Compound, Symmetry, Case, Functional, Remark, Surface energy per unit area [J/m²]
orthorhombic ordered Cd0.5Hg0.5Te(110) surface, "Pmc21, No. 26", t_film = 4.0 Å, PBEsol+D3(BJ), doubtful: it includes the strain energy of another functional's geometry, 0.4